Calculated properties

At the r2SCAN level, the O atom (of those within 4 Å) whose 1s level changes most at an O vacancy holding one H (charge -1; with two electrons trapped on metals) in a-InGaO (In:Ga = 1:5) (remark: such values missed their lab check; a learned potential made the glass; some sites include a lasting rearrangement of the glass; most sites are probably less stable than at charge +1) shows a mean absolute nuclear quadrupole coupling constant C_Q of oxygen-17 across 6 sites of 4.45 MHz, a minimum magnitude of the ¹⁷O quadrupolar coupling constant C_Q over 6 sites of 3.27 MHz, a maximum absolute nuclear quadrupole coupling constant C_Q of oxygen-17 among 6 sites of 6.03 MHz and a 1σ spread in the magnitude of C_Q(¹⁷O) across 6 sites of 1.25 MHz. At the r²SCAN+rVV10 level, wurtzite Al0.75Sc0.25N with Y on 16.7% of the cation sites ((0001) film at +3% biaxial strain, one quasi-random Al28Sc12Y8N48 cell) shows an average Born effective charge of N perpendicular to the c axis of -2.83 e and a Z*33(N), mean, with axis 3 along c of -3.09 e. According to r²SCAN+rVV10, polar orthorhombic (Pca21) HfO2 with Mg on 3.12% of the cation sites and compensating vacancies on 1.56% of the O sites (clamped to the polar phase's (111) plane at +1% biaxial strain, in its own lowest orientation, one quasi-random Hf31MgO63 cell) has a unit-cell volume per cation site of 33.51 Å³ and a (σxx + σyy)/2 with z along the plane normal, tensile positive of 4.0 GPa. According to r²SCAN+rVV10, an inhibitor layer of acetylacetone (enol) (bound by Hacac + OH* → C5H7O2* + H2O) on model Ru native oxide: disordered RuO2 overlayer on Ru(0001), 3.8 OH per nm² (in-plane cell area 1.57 nm², areal density of 0.6 molecules/nm²) (remark: one patch of a glass that a learned potential made; sensitive to the site) has a mean surface-adsorbate O-Ru bond length of 2.12 angstrom, a mean Q_Bader of a molecule's largest adsorbed fragment of -0.45 e and a change in cell dipole moment relative to the uninhibited surface, positive with the positive end outward of 0.72 e Å. At the PBEsol ΔSCF on r²SCAN+rVV10 geometries level, a Si atom (in Cl3Si; bonded to 3 Cl, and to Al of the surface) of reacted SiCl4 (split into Cl3Si (on Al) and Cl (on Al)) on clean Al(111) (surface concentration Γ = 0.91 nm⁻²) (remark: its lab check passed, but had no case like this; other products may be lower) shows a Si 2p3/2 core-level binding energy (CLBE, Fermi-level reference, aligned to one measured peak) of 101.65 eV. According to r²SCAN+rVV10, tetragonal (P42/nmc) HfO2 with Ti on 18.8% of the cation sites (stress-free, one quasi-random Hf26Ti6O64 cell) (remark: this method missed its lab check; the tetragonal cell is distorted, and is tetragonal only on average; the cell is held, and may deform if free) has a direction-averaged clamped-strain static permittivity of 45.4, an ε_min^S (static, smallest principal value) of 18.9, an intermediate principal low-frequency dielectric constant at constant strain, ionic plus electronic of 36.3 and a largest principal static εr at constant strain of 80.9. According to PBEsol ΔSCF on r²SCAN+rVV10 geometries, a Cl atom (bonded to 3 Cu of the surface; one of 3 alike) of reacted SbCl3 (split into Sb (on Cu) and 3 × Cl (on Cu)) on clean Cu(111) (surface concentration Γ = 1.14 nm⁻²) (remark: its lab check passed, but had no case like this; other products may be lower) has a Cl 2p3/2 core-level binding energy (CLBE, Fermi-level reference, aligned to one measured peak) of 198.41 eV. According to PBEsol ΔSCF on r²SCAN+rVV10 geometries, a C atom (bonded to H, N and C; one of 2 alike) of intact adsorbed pyridine on clean Ge(100)-p(2×2) with buckled dimers (surface concentration Γ = 0.78 nm⁻²) (remark: less sure, as electrons probably drifted into a level that the hole pulls down) has a C 1s binding energy (referenced to the vacuum level of the adsorbate-free surface, calibrated to one measured line) of 290.50 eV. At the r2SCAN level, an In atom (bonded to 6 O at 2.06 to 2.41 Å) in amorphous mixed oxide of indium, gallium and zinc in the atomic proportions 3:1:2 (no defects, quench #1) (remark: such values missed their lab check, which had only other elements; a learned potential made the glass) shows a C_Q(¹¹⁵In) of 261 MHz and an asymmetry parameter η of the electric field gradient tensor of 0.69. At the rev-vdW-DF2 level, a coherent epitaxial Ni film on Pd(111) (remark: the same calculation in r2SCAN+rVV10 missed its lab check on wetting) shows an energy change per atom on transferring metal from its unstrained bulk to monolayer 1 (negative when it wets) of 0.44 eV, a layer 2 addition energy per atom, relative to the equilibrium bulk metal of 0.15 eV, a layer 3 addition energy per atom, relative to the equilibrium bulk metal of 0.28 eV, a change in surface energy on adding the first monolayer, relative to the bulk metal of 1.05 J/m2 and a burial energy per atom of the first monolayer, below the substrate's top layer of -0.39 eV. At the RPBE on rescaled r²SCAN geometries level, a free-standing (100) slab, 3.13 nm thick, of AlRu (Pm-3m) (21 atomic layers, Al-terminated on both sides, T = 300 K, transport along [010]) (remark: not checked against measurements) shows a conductance per unit width in the ballistic limit (Fermi energy shifted by -0.2 eV) of 52.4 G₀/nm, a conductance per unit width in the ballistic limit (Fermi energy shifted by -0.1 eV) of 48.5 G₀/nm, a conductance per unit width in the ballistic limit (Fermi energy shifted by +0.1 eV) of 39.0 G₀/nm and a conductance per unit width in the ballistic limit (Fermi energy shifted by +0.2 eV) of 33.4 G₀/nm. According to r2SCAN, a free-standing (11-20) slab, 1.17 nm thick, of TaN (P-6m2) (thickness of 8 atomic planes) (remark: not checked against measurements; magnetic here, unlike the bulk, perhaps spuriously) has a per-atom excess energy E_exc vs. bulk (0 K) of 0.386 eV/atom and a surface excess energy based on nominal area at 0 K of 3.37 J/m2. According to RPBE ΔSCF on r²SCAN+rVV10 geometries, an N atom (bonded to H and 2 C, and to Ru of the surface) of intact adsorbed imidazole on clean Ru(0001) (surface concentration Γ = 0.99 nm⁻²) (remark: its lab check passed, but had no case like this) has a N 1s core-level binding energy (CLBE, Fermi-level reference, aligned to one measured peak) of 400.19 eV. At the r²SCAN-D4//ωB97X-D3(BJ) level, the gas-phase reaction HfCpCl3 + SiH3OSiOSiH3 → Hf(SiCl(OSiH3)2)CpCl2 (second reactant: a molecular model of a twofold Si, which is a silylene; surface modeled: silica) (remark: not checked against measurements; another of the model's groups binds in the highest saddle, which may lie too low) shows a singlet TS enthalpy at 298 K with respect to the isolated reactants (step 2 of 2) of -65.8 kJ/mol. At the HSE06-D3(BJ)//r²SCAN+rVV10 level, the reaction Sn(hfac)3* + F* → Sn vacancy + SnF(hfac)3(g) at a top Sn atom (originally bonded to 5 O and 1 F) on fluorinated rutile SnO2(110), with 9.3 F per nm² (1.29 nm² cell) (remark: not checked against measurements; a state may be metastable; crowded by its periodic images; sensitive to the slab's thickness) shows an etch product desorption energy of 2.98 eV. According to r²SCAN+rVV10, a Si atom (in ClH2OSi; bonded to H, O and Cl, and to O of the surface) of the adsorbed product of the step O-SiHCl2* + H2O → O-SiHCl(OH)* + HCl (earlier: SiHCl3 binds at O-H and loses Cl as HCl) on low-cristobalite SiO2 (101) facet terminated by single silanols at 4.9/nm² (surface concentration Γ = 0.61 nm⁻²) (remark: the product may have lower forms) has a Si-H bond distance of 1.46 angstrom, a Si-O bond distance of 1.63 angstrom, a Si-Cl bond distance of 2.05 angstrom, a length of the Si-O bond to the substrate of 1.61 angstrom and a Δz above the uppermost heavy atom of the adsorbate-free surface of 1.5 angstrom. According to scalar-relativistic r²SCAN, an isolated pair of neutral Ca and Sb atoms (lowest electronic state found, positive if the Sb end is positive) has a dipole moment function μ(R) at R = 1.2 Å of -5.77 D, a dipole moment function μ(R) at R = 1.3 Å of -2.07 D, a dipole moment function μ(R) at R = 1.4 Å of -2.21 D, a dipole moment function μ(R) at R = 1.5 Å of -2.14 D, a dipole moment function μ(R) at R = 1.6 Å of -2.03 D and a dipole moment function μ(R) at R = 1.8 Å of -3.37 D. At the HSE06 level, V_N near the interface of coherently strained Al0.25Ga0.75N on GaN(0001) (GaN (0001) Ga-face against Al0.25Ga0.75N, interface 1, 4.2 Å into GaN, site bonded to 4 Ga) (remark: one site in one model) shows a total spin magnetisation in charge state 0 of 1 μB, a shortest Ga···Ga separation across the vacancy, charge state 0 of 2.93 angstrom and a maximum Hirshfeld spin moment on a single atom (Ga), charge state 0 of 0.15 μB. According to r2SCAN, L12 Al3Li(111) under a thin melt-quenched SiO2 layer (film areal density 38×10¹⁴ cm⁻², averaged over 2 structural models, A = 111 Å²) (remark: not checked against measurements; a learned potential made the layer) has a k∥-conserving fraction of electron reflection of 0.36 and an interband reflection probability of electrons of 0.51. At the r²SCAN+rVV10 level, an α-In2Se3 bilayer with outward-facing fourfold-coordinated sides along the AbBcA BaCcB → AbBcA CbAaC sliding path (under -2% biaxial strain, stacking listed bottom to top, anions in uppercase) (remark: not checked against measurements) shows a magnitude of the electrostatic potential step across a lone α-In2Se3 layer on this lattice of 1.393 V, a monolayer 2D elastic constant C11 of 85.7 N/m and a monolayer 2D elastic constant C12 of 37.2 N/m. According to r2SCAN, an O atom (bonded to 2 In, 1 Ga and 1 Zn at 1.87 to 2.22 Å) in amorphous In-Ga-Zn oxide (In:Ga:Zn = 2:1:3) (defect-free, quenched sample 1) (remark: such values missed their lab check; a learned potential made the glass) has a ¹⁷O QCC (C_Q) of -2.66 MHz and an asymmetry parameter η of the electric field gradient tensor of 0.73. At the r2SCAN level, an O atom (bonded to 3 In; 3.04 Å from the defect) at interstitial H (charge -1; as a hydroxyl; nearest metals Zn at 2.6 Å, In at 2.8 Å, In at 2.8 Å, Zn at 2.9 Å and Zn at 3.1 Å) in reduced-density amorphous InGaZnO4 (ρ = 4.75 g cm⁻³) (remark: such values missed their lab check; a learned potential made the glass; it may ionize in a larger cell; metals trap two of the electrons, and in HSE06 such forms are almost never as stable as charge +1) shows a ¹⁷O QCC (C_Q) of 5.77 MHz and an asymmetry parameter η of the electric field gradient tensor of 0.50. At the HSE06 on r²SCAN geometries level, a Ga atom (neighbours O at 1.86, 1.87 and 1.88 Å; H at 1.55 Å; nearest metal Ga at 2.81 Å; 1.55 Å from the defect) at an O vacancy holding one H (charge +1; as H on metal; the missing O was bonded to 3 Ga; nearest metals Ga at 2.0 Å, Ga at 2.4 Å, Ga at 2.5 Å, Ga at 3.1 Å and Zn at 3.5 Å) in amorphous Ga-Zn oxide (Ga:Zn = 5:1) (remark: such values missed their lab check; a learned potential made the glass; the sign means little, as η is near 1) shows a ⁷¹Ga C_Q of -28.1 MHz and an asymmetry parameter η of the electric field gradient tensor of 0.94. According to RPBE//r²SCAN+rVV10, the reaction Hf(C2H5)2* + F* + Zn(C2H5)2(g) → Hf(C2H5)3* + ZnF(C2H5)(g) at a top Hf atom (originally bonded to 6 F) on HfF4 (100) (1.52 nm² surface cell) (remark: not checked against measurements) has an energy of reaction for ligand uptake of 2.42 eV.